Simulation summary

DFT-r2SCAN gives Cs2AgRhF6(110) surface (Fm-3m) (film 12.4 angstroms in thickness) an E_surf of 0.44 J/m^2.
PET-OMat-S+D3(BJ) (machine-learned potential) gives BaCdS2(001) surface (Pnma) (film 20.7 angstroms in thickness) an E_surf of 0.64 J/m^2.